DFT results

OH-terminated α-cristobalite SiO2(101) bearing 4.9 single Si–OH groups per square nanometer, N atom (in C6H18HfN3; bonded to 2 C and Hf; one of 3 alike) of the adsorbed product of the step O-H* + HfCp(NMe2)3 → O-Hf(NMe2)3* + CpH, at a coverage of 0.61/nm²; r²SCAN ΔSCF on r²SCAN+rVV10 geometries (remark: its lab check passed, but had no case like this; the product may have lower forms); N 1s core ionization energy (relative to the vacuum level of the surface with no adsorbate, calibrated using one experimental peak): 403.12 eV
gas-phase EI fragmentation HfF4(CO) + e⁻ → [HfF3(CO)]⁺ + F + 2e⁻; r²SCAN-D4//ωB97X-D3(BJ) (remark: not checked against measurements); reaction threshold energy from thermochemistry at 0 K: 13.79 eV
C3H7NO2(aq), singlet, protonated at amine N; ligand, in any protonation state: L-alaninate; ωB97M-V/SMD//B3LYP-D4 with no outer waters; highest occupied MO energy: -9.935 eV; E(LUMO) (may correspond to a diffuse state): 1.035 eV; Gibbs energy of solvation in a continuum solvent: -184.0 kJ mol⁻¹; magnitude of the dipole moment: 15.22 D
In-Zn-O in the amorphous phase (In:Zn at. ratio 1:3), In atom (bonded to 6 O; 3.67 Å from the defect) at an O vacancy (charge 0; the missing O was bonded to 2 In and 2 Zn; nearest metals Zn at 1.5 Å, In at 1.9 Å, In at 2.4 Å, Zn at 2.6 Å and Zn at 3.0 Å); LAK on r²SCAN geometries (remark: such values missed their lab check, which had only other elements; a learned potential made the glass; it may ionize in a larger cell; includes a lasting rearrangement of the glass); ¹¹⁵In NQCC (C_Q): 110 MHz
isolated Cu adatom on strained Ir(111) (in-plane ε_xx = ε_yy = −1.5%); GGA-PBEsol (remark: the same calculation in r2SCAN+rVV10 missed its lab check on metal adatoms); E_ads (vs. isolated atom, negative = bound): -3.552 eV
the reaction Mo(N(CH3)2)4* → Mo(N(CH3)2)3* + N(CH3)2* on Mo(321); harmonic transition-state theory on RPBE//rev-vdW-DF2 (remark: no saddle, as the path falls straight to the products); log10 of the rate constant of the forward reaction in s⁻¹ at 200 °C: 11.1; log10 of the rate constant of the forward reaction in s⁻¹ at 300 °C: 11.4; log10 of the rate constant of the forward reaction in s⁻¹ at 400 °C: 11.5; log10 of the reverse rate coefficient in s⁻¹ per surface site at 300 °C, for unit coverages of the reacting species: -10.1; log10 of the fraction of gas-phase collisions with the surface that lead to reaction at 300 °C: -2.5
Ru(acac)3(ad) → Ru(CH3C(O)CHC(CH2)O)(acac)2(ad) + H(ad) at the ruthenium (0001) surface, acac: acetylacetonate; harmonic transition-state theory on rev-vdW-DF2 (remark: this method missed its lab check on barriers); log10 of the fraction of gas-phase collisions with the surface that lead to reaction at 300 °C: 0.0
the second transition state in the aqueous cleavage of the Al-O bond of Al(OH)2(H2O)-OSi(OH)3 (a cluster model of a silicate of Al) by HF2⁻ with NH4⁺, 3 further explicit waters, etchant at 1 mol/L, its parts already together, a path on which the metal first binds the new group; at this point: Al-F forms; ωB97M-V/SMD//B3LYP-D4; WBI(Al–O_leaving): 0.55; IAO partial charge of the central Al: 1.55 e; partial charge on the leaving oxygen from intrinsic atomic orbital analysis: -1.05 e; Wiberg bond order of the Al–F bond being formed: 0.15
rutile TiO2 supercell (8 formula units) with 1 Te substituting for Ti, stress-free, space group C2/m, the ideal rutile cell's axes a ≤ b, single domain at 0 K and fixed strain; DFT-LDA (remark: the same calculation in r2SCAN+rVV10 missed its lab check; functionals disagree on whether it's polar; the gap is narrow, which makes responses unsure; undoped rutile TiO2 comes out much too soft); c-axis relative permittivity between −1 and +1 MV/cm: 294; induced polarization along c at 1 MV/cm: 25.96 μC/cm²; charged energy density for a c-axis field of 1 MV/cm: 12.01 J/cm³
palladium monosilicide (space group Pnma), Si(Pd) defect; r²SCAN + defect scattering theory (remark: not checked against measurements); Δρ_0,avg/c in the dilute limit: 32.2 μΩ cm per at.%; a-axis residual resistivity per atomic percent in the dilute limit: 21.8 μΩ cm per at.%; residual resistivity increase per at.% of defects along [010], dilute limit: 32.6 μΩ cm per at.%; Δρ_0,c per at.% in the dilute limit: 42.1 μΩ cm per at.%
HCl attack on a SiF3-OSiH3 cluster representing SiO2 with Si–O bond rupture in aqueous medium, associative mechanism, 3 additional explicit waters, preformed etchant complex at 1 mol/L; ωB97M-V/SMD//B3LYP-D4 (remark: this method missed its lab check); Gibbs free energy barrier at 25 °C (largest rise from the reactants or any preceding minimum): 75.0 kJ mol⁻¹; log10 of the Eyring rate constant per bond (s⁻¹) at 25 °C and 1 M preassociated etchant: -0.3
Al on Ta's site in amorphous Ir45Ta55, mean over sites; r²SCAN (remark: not checked against measurements; a learned potential made the glass; only 2 sites gave a value; sites were chosen for an easy hop of the host's atom); binding energy to a neighboring Ta vacancy (positive = attractive): -0.29 eV; migration energy for exchange with a neighbouring Ta vacancy: 0.27 eV
aluminum (space group Fm-3m), under [111] uniaxial tensile stress; r²SCAN (remark: not checked against measurements; approximate; only a few wavevectors were tested); ideal strength (true stress, limited by phonon instability): 11.6 GPa; tensile engineering strain at first instability: 16.7 %
formation of Sn(OH)3(OOH) and Sn(OH)3(CH3) from H2O2 and Sn(OH)2(CH3)(OSn(OH)3) in an aqueous medium, undissociated solutes at 1 mol L⁻¹ in pure water, no explicit solvent molecules; ωB97M-V/C-PCM//B3LYP-D4 (remark: checked against only a few measurements); Δ_rG(25 °C): 18.3 kJ mol⁻¹
HBr attack on a GaCl2(H2O)-PH2 cluster representing GaP with Ga–P bond rupture in aqueous medium, extra explicit H2O: 3, etchant: 1 mol/L, preassociated, pathway: metal binds incoming ligand first; LC-ωPBE-D3(BJ)/SMD//B3LYP-D4 (remark: this method missed its lab check; the metal has fewer neighbors than in many solids, so may react far more easily than its film; the metal may hold too few waters; ωB97M-V's barriers on metals are below measured ones); Gibbs free energy barrier at 25 °C (largest rise from the reactants or any preceding minimum): 26.6 kJ mol⁻¹; log10 of the Eyring rate constant per bond (s⁻¹) at 25 °C and 1 M preassociated etchant: 8.1
gaseous TaCl3I⁻, triplet, anion of: trichloroiodotantalum; ωB97X-D3(BJ); centre-to-ligand Ta–Cl distance: 2.365 Å; Ta–I interatomic distance: 2.694 Å; min ∠Cl-Ta-Cl: 110 °; ∠(Cl–Ta–Cl)_max: 111 °; min ∠Cl-Ta-I: 107 °; θ_max(Cl–Ta–I): 109 °
corundum (aluminum oxide), (La(Al) + H(i)) complex, defect charge of -1; r²SCAN (remark: such values missed their lab check, which had only other elements); initial-state Al 2p BE shift vs. pristine bulk (one atom, 2.1 Å from defect center): -0.25 eV; initial-state Al 2p BE shift vs. pristine bulk (one atom, 2.5 Å from defect center): -0.34 eV; Al 2p core-electron binding energy shift ΔCEBE referenced to defect-free bulk (initial-state model, mean of 2 atoms at a distance of 2.6 Å from the defect centre): -0.43 eV; initial-state Al 2p BE shift vs. pristine bulk (one atom, 3.3 Å from defect center): -0.66 eV
interstitial In in amorphous Si3N4, charge state +3, E_F at midgap, averaged over the lowest-energy site of each cell; r²SCAN (remark: not checked against measurements; a learned potential made the glass; the guest binds to a flaw of the glass in some cells); insertion energy relative to bulk In: 4.03 eV; incorporation energy relative to an isolated In atom: 1.64 eV
non-crystalline InGaZnO4, O atom (bonded to 2 In and 2 Ga; 3.12 Å from the defect) at an O vacancy holding one H (charge -1; as H on metal; the missing O was bonded to 2 In, 1 Ga and 1 Zn; nearest metals In at 2.1 Å, Ga at 2.1 Å, Zn at 2.2 Å, In at 2.3 Å and Zn at 3.3 Å); r²SCAN (remark: not checked against measurements; a learned potential made the glass; it may ionize in a larger cell; metals trap two of the electrons, and in HSE06 such forms are almost never as stable as charge +1; without the cell's charged background, about 0.2 eV higher per unit of positive charge; with the core hole its sign may differ); ΔE_B(O 1s, initial state) with respect to the pristine-film O average: 0.61 eV; initial-state oxygen 1s core-electron binding energy minus that of the same atom without the defect: 0.04 eV
initially bare NiAl(110), after adsorbing 17.3 H per nm², reaction H(g) → H(surface), 0.92 nm² cell; RPBE//r²SCAN+rVV10 (remark: r2SCAN+rVV10 missed its lab check); ΔE_r averaged over coverage from 0 to this value: -2.28 eV
Ti(NH2)Cl* fragmentation step giving TiCl* + NH2* on a TiN(100) slab with an N/Ti mixed termination; r²SCAN+rVV10//rev-vdW-DF2 (remark: the same calculation in rev-vdW-DF2 missed its lab check); forward activation barrier from the adsorbed reactant: 1.97 eV
adsorbate-free α-MoO3(010), ligand transfer O* + TiF4 → O-TiF3* + F*, which hands F to a top Mo atom (originally bonded to 6 O), 1.29 nm² supercell; RPBE//r²SCAN+rVV10 (remark: not checked against measurements; the slab may be too thin); adsorption energy of the reactant in the initial state, negative when bound: 0.46 eV; ΔE_rxn (separated reactants → product): 1.47 eV
wurtzite-type AlN with strontium substituted on 8.33% and titanium on 8.33% of the cation sites, relaxed lattice parameters and positions (zero stress), one Al40Sr4Ti4N48 SQS, no configurational averaging; HSE; static dielectric tensor component ε_11 = ε_22 at constant strain (3 ∥ c): 9.25; clamped static relative permittivity along the c axis: 11.95
3C-SiC (F-43m) containing 3.0×10²¹ cm⁻³ of substitutional Te_C (6.25% of the C sublattice), neutral dopants in a periodic supercell, undoped r2SCAN lattice parameters, without SOC; r²SCAN (remark: not checked against measurements); Fermi energy referenced to the CBM (RBA, dopant-free host, same electron density): 1.404 eV; rigid-band density of states at the Fermi level of the undoped host at the same electron concentration: 8.1e+21 per eV per cm³
Nb_Mo point defect in 1L Janus MoSSe (2H), free-standing; HSE (remark: not checked against measurements); formation energy in the neutral charge state with bulk bcc Nb and bcc Mo as references: -0.44 eV
F2 on a Si(100)-(2×1) slab whose dimer atoms each carry one H, coverage 0.85 per nm², reacted: split into 2 × F (on Si), 1 F-F bond opened; RPBE-D3//r²SCAN+rVV10 (remark: not checked against measurements); energy change on reactive adsorption of the gas-phase molecule (negative if exothermic): -7.55 eV
In-Zn-O in the amorphous phase (In:Zn at. ratio 1:1), In atom (bonded to 6 O at 2.09 to 2.48 Å), quenched, defect-free, sample ID 2; HSE06 on r²SCAN geometries (remark: such values missed their lab check, which had only other elements; a learned potential made the glass); ¹¹⁵In NQCC (C_Q): 338 MHz
amorphous 1:1:2 indium-gallium-zinc oxide, O atom (neighbours Ga at 1.95 Å (which has 4 O), Zn at 2.05 Å (4 O), Ga at 2.14 Å (3 O), Ga at 2.19 Å (5 O); 2.92 Å from the defect) at an O vacancy (charge 0; the missing O was bonded to 2 Ga and 1 Zn; nearest metals Ga at 1.5 Å, Ga at 1.8 Å, Ga at 3.2 Å, Zn at 3.3 Å and Zn at 3.4 Å); r²SCAN (remark: not checked against measurements; a learned potential made the glass; includes a lasting rearrangement of the glass; with the core hole its sign may differ); ΔE_B(O 1s, initial state) with respect to the pristine-film O average: 0.97 eV; initial-state oxygen 1s core-electron binding energy minus that of the same atom without the defect: 0.46 eV
OH⁺ + InH2 + 2e⁻ fragmentation channel of gas-phase InH2(OH) under electron impact; B2GP-PLYP-D3(BJ)//ωB97X-D3(BJ) (remark: not checked against measurements); reaction threshold energy from thermochemistry at 0 K: 16.86 eV
reaction Mo((CH3)3CN)2(N(CH3)2)(NH2)* + H* → Mo((CH3)3CN)2(NH2)* + HN(CH3)2* on Mo/N-terminated β-Mo2N(001); RPBE//rev-vdW-DF2 (remark: the program warned about an electronic state; the saddle is only one stage's, and another may be higher; DFT didn't follow the whole path); activation energy E_a (reference: reactants adsorbed separately): 1.56 eV
tetragonal P4mm PbTiO3(001) ferroelectric capacitor with Pt(001) electrodes under short-circuit boundary conditions, 25 cation planes thick, ending in TiO2, fcc Pt strained to fit the film, abrupt single-domain model; RPBE on r²SCAN+rVV10 geometries (remark: not checked against measurements); internal electric field along the film normal (positive along the polarization): -0.9 MV/cm
decomposition of Ti(N(CH3)2)3* to Ti(N(CH3)2)2* and N(CH3)2* on the aluminum-terminated (110) surface of Al3Ti; harmonic transition-state theory on r²SCAN+rVV10//rev-vdW-DF2 (remark: the same calculation in rev-vdW-DF2 missed its lab check on barriers; the program warned about an electronic state); log10 of the rate constant of the forward reaction in s⁻¹ at 200 °C: 1.6; log10 of the rate constant of the forward reaction in s⁻¹ at 300 °C: 3.5; log10 of the rate constant of the forward reaction in s⁻¹ at 400 °C: 4.8